Calculated properties

crystal; system; theory; remark; result
a-SiOₓ (x = 1.75, Si40O70 model); reaction Si-Si + HCl → Si-Cl + H-Si of one molecule with one Si-Si bond, at one 2.29 Å bond picked as typical, with the attacked Si bonded to 3 O and 1 Si, and the leaving Si to 3 O and 1 Si at angles of 108°, 109° and 111° to the bond, at the transition state; r²SCAN+rVV10; "the glass is a bond-switching model; other bonds change too"; "imaginary normal-mode frequency with the remainder of the glass matrix immobilized 313 1/cm; r(Si_attacked···Si_leaving) 2.74 Å; Si–Cl_mol distance at the attacked Si 2.93 Å; distance d(Cl–H) between the molecule's Cl and the H being transferred 2.08 Å; distance of the transferred hydrogen atom from the leaving silicon atom 1.59 Å"
a-HfO2/1L-WS2 heterostructure; "O atom (bonded to 3 Hf at 1.99 to 2.12 Å; 3.9 Å from the defect's centre; 3.3 Å into the amorphous HfO2 from the interface) at an O vacancy (charge +2; 2.1 Å into the amorphous HfO2 from the interface) in a stack"; PBEsol ΔSCF on HSE06+D3(BJ) geometries; "atoms' shifts narrowly missed their lab check; one small model of the interface; includes a wider rearrangement of the stack"; "O 1s chemical shift relative to the same atom in the absence of the defect 0.96 eV; O 1s ΔBE, initial-state part (with defect minus without, same atom) 0.88 eV; final-state relaxation contribution to the O 1s BE shift vs. the same atom with no defect 0.08 eV"
tin-doped diamond (Fd-3m, 0.781% of C sites substituted, 1.4×10²¹ cm⁻³); periodic array of neutral dopants, at the undoped r2SCAN lattice, no spin-orbit coupling; r²SCAN; not checked against measurements; "shift of the valence band maximum on doping, referenced to the host atomic cores 0.415 eV; fraction of spectral weight preserved at the valence band edge 59 %; VBM weight on Sn 14 %; EC(doped) − EC(undoped) with the host cores aligned -0.010 eV; Bloch character retained by the conduction band edge 96 %; tin character of the conduction band edge 2.7 %"
amorphous Ga2O3; O atom (bonded to 3 Ga at 1.90 to 1.93 Å), defect-free, quenched sample 6; HSE06 on r²SCAN geometries; "such values missed their lab check; a learned potential made the glass"; ¹⁷O quadrupole coupling constant (C_Q) 4.91 MHz